C₁₄H₁₄PtO₁₆ (P1̄) was studied in r2SCAN+rVV10, where its crystallographic density Dx equals 2.515 g/cm3, its nearest-neighbor distance averaged over all atoms equals 1.156 Å, its cell length a equals 5.145 Å, its b lattice parameter equals 6.525 Å, its lattice constant c equals 12.63 Å and its ⟨dNN⟩ (Pt site, 6-fold coordination) equals 2.151 Å.
AgTe2O5 (C2/c) was studied in r2SCAN+D3(BJ), where its crystallographic density Dx equals 6.173 g/cm3, its nearest-neighbor distance averaged over all atoms equals 1.921 Å, its cell length a equals 12.55 Å, its b lattice parameter equals 5.338 Å, its lattice constant c equals 7.811 Å and its conventional-cell β equals 114.4 °.
Within r2SCAN, PdAu₅ (C2/m) is found to have a crystallographic density Dx of 17.65 g/cm3, a nearest-neighbor distance averaged over all atoms of 2.854 Å, a cell length a of 9.525 Å, a b lattice parameter of 2.972 Å, a lattice constant c of 7.990 Å and a conventional-cell β of 114.8 °.
Within r2SCAN, LuZrFeGe₂ (C2/m) is found to have a crystallographic density Dx of 8.855 g/cm3, a nearest-neighbor distance averaged over all atoms of 2.521 Å, a cell length a of 10.13 Å, a b lattice parameter of 4.040 Å, a lattice constant c of 9.820 Å and a conventional-cell β of 119.3 °.
Within r2SCAN, barium titanium selenide (P3m1) is found to have a crystallographic density Dx of 5.145 g/cm3, a nearest-neighbor distance averaged over all atoms of 2.725 Å, a cell length a of 4.579 Å, a lattice constant c of 7.504 Å and an average Se-site bond length (first coordination sphere) of 2.948 Å.
Ag2CdSnS2Se2 (Aem2) was studied in r2SCAN, where its crystallographic density Dx equals 5.232 g/cm3, its nearest-neighbor distance averaged over all atoms equals 2.496 Å, its cell length a equals 8.441 Å, its b lattice parameter equals 8.462 Å and its lattice constant c equals 11.89 Å.
Within HSE06, Ca₄SbSe₂Cl (I4/mmm) is found to have a crystallographic density Dx of 3.542 g/cm3, a nearest-neighbor distance averaged over all atoms of 3.023 Å, a cell length a of 6.049 Å, a lattice constant c of 12.18 Å and a ⟨dNN⟩ (Sb site, 6-fold coordination) of 3.024 Å.
Within PBEsol, Sn₄C₅ (C2/m) is found to have a crystallographic density Dx of 6.754 g/cm3, a nearest-neighbor distance averaged over all atoms of 2.220 Å, a cell length a of 11.39 Å, a b lattice parameter of 3.309 Å, a lattice constant c of 8.446 Å and a conventional-cell β of 124.3 °.
Co₃PdNi₂ (P2/m) was studied in r2SCAN, where its crystallographic density Dx equals 9.618 g/cm3, its nearest-neighbor distance averaged over all atoms equals 2.442 Å, its cell length a equals 4.459 Å, its b lattice parameter equals 2.514 Å, its lattice constant c equals 6.174 Å and its conventional-cell β equals 92.15 °.
Fe4Pd4Co5 (I4/m) was studied in PBEsol, where its crystallographic density Dx equals 9.911 g/cm3, its nearest-neighbor distance averaged over all atoms equals 2.455 Å, its cell length a equals 9.341 Å, its lattice constant c equals 3.625 Å and its ⟨dNN⟩ (Co site, 12-fold coordination) equals 2.532 Å.
Within PBEsol, Ti₄MoIr₃ (I4/mmm) is found to have a crystallographic density Dx of 12.25 g/cm3, a nearest-neighbor distance averaged over all atoms of 2.661 Å, a cell length a of 4.376 Å, a lattice constant c of 12.24 Å and a ⟨dNN⟩ (Ti site, 8-fold coordination) of 2.669 Å.
AuAgBr5 (C2/m) was studied in r2SCAN (remark: doubtful: the cells may differ in a second way, such as a distortion that only some of them made, so their differences needn't come from the stated change), where its crystallographic density Dx equals 5.009 g/cm3.
Mn₃Si₄ (I4/mmm) (spins alternating (110) planes) was studied in PBEsol, where its crystallographic density Dx equals 6.057 g/cm3 and its nearest-neighbor distance averaged over all atoms equals 2.362 Å.
Within r2SCAN, CdGa₇ (Fm3̄m) is found to have a crystallographic density Dx of 6.750 g/cm3, a nearest-neighbor distance averaged over all atoms of 2.967 Å, a cell length a of 8.391 Å and a ⟨dNN⟩ (Ga site, 12-fold coordination) of 2.967 Å.
Within r2SCAN, Cr₃Re₄ (I4/mmm) is found to have a crystallographic density Dx of 16.07 g/cm3, a nearest-neighbor distance averaged over all atoms of 2.537 Å, a cell length a of 2.960 Å, a lattice constant c of 21.26 Å and a ⟨dNN⟩ (Re site, 14-fold coordination) of 2.779 Å.
Within r2SCAN, HfTi₂Al₂N₅ (R3̄m) is found to have a crystallographic density Dx of 6.964 g/cm3, a nearest-neighbor distance averaged over all atoms of 2.075 Å, a cell length a of 2.979 Å, a lattice constant c of 37.06 Å and a ⟨dNN⟩ (Al site, 6-fold coordination) of 2.054 Å.
Cu₂NiSiSe₄ (Pmn2₁) was studied in PBEsol, where its crystallographic density Dx equals 5.568 g/cm3, its nearest-neighbor distance averaged over all atoms equals 2.318 Å, its cell length a equals 7.549 Å, its b lattice parameter equals 6.540 Å, its lattice constant c equals 6.400 Å and its ⟨dNN⟩ (Ni site, 4-fold coordination) equals 2.303 Å.
Within r2SCAN, Rb₃SbSeTe₃ (R3m) is found to have a crystallographic density Dx of 4.140 g/cm3, a nearest-neighbor distance averaged over all atoms of 2.921 Å, a cell length a of 12.51 Å, a lattice constant c of 7.457 Å and a ⟨dNN⟩ (Sb site, 4-fold coordination) of 2.687 Å.
Pt2SiSn (Fdd2) was studied in PBEsol, where its crystallographic density Dx equals 12.70 g/cm3, its nearest-neighbor distance averaged over all atoms equals 2.512 Å, its cell length a equals 10.78 Å, its b lattice parameter equals 13.59 Å, its lattice constant c equals 7.665 Å and its ⟨dNN⟩ (Si site, 6-fold coordination) equals 2.511 Å.
Within PBEsol, Mo₄Cr₃WMn₄Ga₄ (P4̄3m) is found to have a crystallographic density Dx of 9.688 g/cm3, a nearest-neighbor distance averaged over all atoms of 2.548 Å, a cell length a of 5.939 Å and a ⟨dNN⟩ (Ga site, 14-fold coordination) of 2.742 Å.
dimanganese phosphide (I4/mcm) was studied in r2SCAN, where its crystallographic density Dx equals 7.374 g/cm3, its nearest-neighbor distance averaged over all atoms equals 2.264 Å, its cell length a equals 5.137 Å, its lattice constant c equals 4.808 Å and its ⟨dNN⟩ (Mn site, 4-fold coordination) equals 2.264 Å. As measured, Mn2P (Fe2P type, P-62m) has a density of 6.32 g/cm³.
Within r2SCAN, YSc₂InN₄ (Pmmm) is found to have a crystallographic density Dx of 5.750 g/cm3, a nearest-neighbor distance averaged over all atoms of 2.307 Å, a cell length a of 3.296 Å, a b lattice parameter of 4.701 Å, a lattice constant c of 6.518 Å and a ⟨dNN⟩ (In site, 6-fold coordination) of 2.316 Å.
Ag3P (Pm-3m) was studied in HSE06, where its crystallographic density Dx equals 5.282 g/cm3, its nearest-neighbor distance averaged over all atoms equals 2.406 Å, its cell length a equals 4.813 Å and its ⟨dNN⟩ (Ag site, 2-fold coordination) equals 2.406 Å.
Within r2SCAN, Nb3MoAl2C2 (P3m1) is found to have a crystallographic density Dx of 6.612 g/cm3, a nearest-neighbor distance averaged over all atoms of 2.325 Å, a cell length a of 3.088 Å, a lattice constant c of 13.77 Å and a ⟨dNN⟩ (Mo site, 3-fold coordination) of 2.117 Å.
Within PBEsol, UCuAs₂ (P4/nmm) is found to have a crystallographic density Dx of 10.54 g/cm3, a nearest-neighbor distance averaged over all atoms of 2.667 Å, a cell length a of 3.905 Å, a lattice constant c of 9.324 Å and a ⟨dNN⟩ (Cu site, 8-fold coordination) of 2.631 Å. Measurements on it find a density of 10.04 g/cm³ (tetragonal).
ordered Sb₀.₅P₃.₅GaAl₂ (Imm2) was studied in r2SCAN, where its crystallographic density Dx equals 3.204 g/cm3, its nearest-neighbor distance averaged over all atoms equals 2.393 Å, its cell length a equals 3.891 Å, its b lattice parameter equals 3.893 Å, its lattice constant c equals 40.10 Å and its ⟨dNN⟩ (Sb site, 4-fold coordination) equals 2.719 Å.
Within r2SCAN, ordered Sn₁.₅Ge₁.₅Pb (R3m) is found to have a crystallographic density Dx of 6.408 g/cm3, a nearest-neighbor distance averaged over all atoms of 2.655 Å, a cell length a of 4.487 Å, a lattice constant c of 44.08 Å and a ⟨dNN⟩ (Pb site, 4-fold coordination) of 2.795 Å.
ordered In₀.₂Ga₀.₈P (Cm) was studied in HSE06, where its crystallographic density Dx equals 4.269 g/cm3, its nearest-neighbor distance averaged over all atoms equals 2.380 Å, its cell length a equals 13.01 Å, its b lattice parameter equals 3.917 Å, its lattice constant c equals 9.615 Å and its conventional-cell β equals 119.4 °.
Within r2SCAN, Mg₄Zn₃O₇ (R3̄m) (R-3m order with 29% unlike pairs) is found to have a crystallographic density Dx of 5.077 g/cm3, a nearest-neighbor distance averaged over all atoms of 2.106 Å, a cell length a of 2.993 Å and a lattice constant c of 51.26 Å.
Within r2SCAN, ordered K₀.₅Na₀.₅CuS (Pnnm) is found to have a crystallographic density Dx of 3.543 g/cm3, a nearest-neighbor distance averaged over all atoms of 2.533 Å, a cell length a of 6.854 Å, a b lattice parameter of 8.899 Å and a lattice constant c of 3.893 Å.
Within r2SCAN, La4GeAsSe2 (Cmmm) is found to have a crystallographic density Dx of 6.081 g/cm3 and a nearest-neighbor distance averaged over all atoms of 3.071 Å.
Within PBEsol, YBiO2Te (P21/m) is found to have a crystallographic density Dx of 7.307 g/cm3, a nearest-neighbor distance averaged over all atoms of 2.419 Å, a cell length a of 6.935 Å, a b lattice parameter of 4.042 Å, a lattice constant c of 7.787 Å and a conventional-cell β of 107.7 °.